HfZr$_{3}$Cl$_{8}$ (Cm) was studied in optB88-vdW (remark: doubtful: it includes the strain energy of another functional's geometry), where its mixing energy relative to ZrCl$_{2}$ and HfCl$_{2}$ in the Fmm2 structure equals -0.255 meV atom⁻¹. Within optB88-vdW, HfZrCl$_{4}$ (Pm) (remark: doubtful: it includes the strain energy of another functional's geometry) is found to have a mixing energy relative to ZrCl$_{2}$ and HfCl$_{2}$ in the Fmm2 structure of -0.293 meV atom⁻¹.